Simulation summary

HfGe$_{2}$SiO$_{8}$ [C2] by PBE (remark: without LO-TO splitting) -> ω$_{max}$(Γ) 1022 cm-1